First-principles data

1. BaTi9C6O6 (C2/m, No. 12): r²SCAN bulk modulus 153 GPa